First-principles data

Within r2SCAN, ScIrH3 [P-3m1] is found to have a calculated band gap E$_g$ of 0.43 eV.

Within r2SCAN, BaCuNbS$_4$ [I$\bar{4}$] is found to have a calculated band gap E$_g$ of 1.93 eV.

Cd9Br16 [R-3] was studied in HSE06, where its calculated band gap E$_g$ equals 1.09 eV.

Within r2SCAN, Cu$_3$O$_6$V [P$\bar{1}$] is found to have a calculated band gap E$_g$ of 0.49 eV.

Within G0W0 with spin-orbit coupling, PbZrS3 [Pnma] is found to have a calculated band gap E$_g$ of 2.27 eV.

Within r2SCAN, CoPPd [Pnma] is found to have a calculated band gap E$_g$ of 0.00 eV.

KCaLaGd2Y2O5Cl6 [Cm] was studied in HSE06, where its calculated band gap E$_g$ equals 1.14 eV.

Within r²SCAN+U, Cu$_5$O$_9$V$_2$ [P$\bar{6}$m2] is found to have a calculated band gap E$_g$ of 0.86 eV.

Within r²SCANh, MgZnBe4N4 [P2/m] is found to have a calculated band gap E$_g$ of 5.02 eV.

Within GW (G0W0@r²SCAN), H$_{11}$N$_{30}$ReSi$_{18}$ [P1] is found to have a calculated band gap E$_g$ of 3.54 eV.

Within r2SCAN, MnN$_3$Ta$_5$ [Cm] is found to have a calculated band gap E$_g$ of 0.00 eV.

CuPd$_2$Zn$_3$ [P4/mmm] (without spin polarization) was studied in r2SCAN, where its calculated band gap E$_g$ equals 0.00 eV.

Within HSE06, KMgSb [P4/nmm] is found to have a calculated band gap E$_g$ of 1.89 eV.

Within r2SCAN, N$_5$PrWZn$_3$ [Ima2] (remark: 4f levels left out) is found to have a calculated band gap E$_g$ of 2.21 eV.

Within HSE06, thorium monotelluride (ThTe) [Fm$\bar{3}$m] is found to have a calculated band gap E$_g$ of 0.00 eV.

Within HSE06, HoOCl [P4/ncc] (remark: 4f levels left out) is found to have a calculated band gap E$_g$ of 6.25 eV.